First-principles data

Crystal & Symmetry & System & Method & Result & experiment \\
\hline
BiCuP2Se6 & R-3 & - & r²SCAN+rVV10 & density 5.33 g/cm³; energy above competing phases 5 meV/atom; cohesive energy 3.22 eV/atom & - \\
orthorhombic strontium manganese oxide (Sr$_2$Mn$_2$O$_5$) & Pbam, orthorhombic & - & r2SCAN meta-GGA & density 5.40 g/cm³; energy above competing phases -24 meV/atom; cohesive energy 5.33 eV/atom & - \\
Hf5NiSn3 & P63/mcm & - & DFT (PBEsol) & density 12.16 g/cm³; energy above competing phases 23 meV/atom; states at Fermi level 0.84 per eV per atom & - \\
La2NiSi & Amm2 & - & r2SCAN meta-GGA & density 6.26 g/cm³; energy above competing phases 33 meV/atom; cohesive energy 4.86 eV/atom; states at Fermi level 0.66 per eV per atom & - \\
monoclinic iridium gallium silicide (Ir$_{16}$GaSi$_{15}$) & Cm, monoclinic & - & r2SCAN meta-GGA & density 13.10 g/cm³; energy above competing phases 8 meV/atom; cohesive energy 6.55 eV/atom; states at Fermi level 0.40 per eV per atom & - \\
orthorhombic tin oxide (Sn$_{16}$O$_{31}$) & Fmm2, orthorhombic & spin polarisation off & r2SCAN meta-GGA & density 6.85 g/cm³; cohesive energy 4.80 eV/atom & - \\
orthorhombic niobium oxide dibromide (NbOBr$_2$) & Immm, orthorhombic & spin polarisation off & r2SCAN meta-GGA & density 4.39 g/cm³; cohesive energy 4.75 eV/atom & - \\
tetragonal yttrium nickel phosphide (YNi$_2$P$_2$) & I4/mmm, tetragonal & - & r2SCAN meta-GGA & density 6.40 g/cm³; energy above competing phases -9 meV/atom; cohesive energy 5.13 eV/atom; states at Fermi level 0.30 per eV per atom & - \\
cubic magnesium ruthenium phosphide (MgRu$_2$P) & Fm$\bar{3}$m, cubic & - & r2SCAN meta-GGA & density 8.36 g/cm³; energy above competing phases 275 meV/atom; cohesive energy 4.67 eV/atom; states at Fermi level 0.46 per eV per atom & - \\
Ca2ZrTiGe2O10 & P-1 & - & r²SCAN+rVV10 & density 4.36 g/cm³; energy above competing phases 17 meV/atom; cohesive energy 6.22 eV/atom & - \\
monoclinic PrPt$_2$Al$_3$ intermetallic & C2/m, monoclinic & - & r2SCAN meta-GGA & density 9.09 g/cm³; energy above competing phases 17 meV/atom; states at Fermi level 0.46 per eV per atom & - \\
triclinic Ag$_{16}$Be$_8$Sn$_8$CTe$_{32}$ & P1, triclinic & spin polarisation off & r²SCAN+rVV10 & density 5.96 g/cm³; cohesive energy 3.14 eV/atom; states at Fermi level 0.05 per eV per atom & - \\
tetragonal terbium osmium aluminum silicide (Tb$_2$OsAl$_4$Si$_2$) & I4/mmm, tetragonal & - & r2SCAN meta-GGA & density 6.53 g/cm³; energy above competing phases 13 meV/atom; states at Fermi level 0.37 per eV per atom & - \\
Cu8In7SbSe8S8 & P1 & no spin & r²SCANh & density 5.25 g/cm³ & - \\
trigonal Ti$_3$N$_2$H & P$\bar{3}$m1, trigonal & - & r2SCAN meta-GGA & density 5.06 g/cm³; energy above competing phases 53 meV/atom; states at Fermi level 0.58 per eV per atom & - \\
Pd3Te2 & Cmcm & - & revTPSS & density 9.97 g/cm³; states at Fermi level 0.53 per eV per atom & density 9.87 g/cm³ (Rh3Te2 type, X-ray density, X-ray diffraction) \\
rhombohedral Nb$_{14}$Al$_{28}$C$_{35}$O & R3, rhombohedral & spin polarisation off & r2SCAN meta-GGA & density 4.71 g/cm³; cohesive energy 6.22 eV/atom; states at Fermi level 0.136 per eV per atom & - \\
tetragonal KPtSn$_3$ intermetallic & I4mm, tetragonal & - & r2SCAN meta-GGA & density 7.29 g/cm³; energy above competing phases 16 meV/atom; cohesive energy 3.63 eV/atom; states at Fermi level 0.42 per eV per atom & - \\
epsilon-hafnium dihydride & - & - & r2SCAN meta-GGA & density 11.59 g/cm³; cohesive energy 4.21 eV/atom; states at Fermi level 0.156 per eV per atom & density 11.37 g/cm³ (tetragonal, 298 K) \\
rhombohedral ScNbNi$_2$Sn$_2$ intermetallic & R3m, rhombohedral & - & r2SCAN meta-GGA & density 7.48 g/cm³; energy above competing phases -105 meV/atom; cohesive energy 4.96 eV/atom & - \\
monoclinic Cd$_8$Si$_8$Sb$_{15}$S & C2, monoclinic & - & HSEsol & density 5.34 g/cm³; energy above competing phases 113 meV/atom & - \\
rhombohedral Zr$_2$PTe & R3m, rhombohedral & - & r2SCAN meta-GGA & density 6.57 g/cm³; energy above competing phases 76 meV/atom; cohesive energy 5.56 eV/atom; states at Fermi level 0.52 per eV per atom & - \\
monoclinic Y(SH)$_2$Cl & P2$_1$/m, monoclinic & - & r²SCAN+rVV10 & density 2.88 g/cm³; energy above competing phases 10 meV/atom; cohesive energy 4.10 eV/atom & - \\
Ho2Se3 & Fddd & - & r²SCAN+rVV10 & density 6.76 g/cm³; energy above competing phases -74 meV/atom & - \\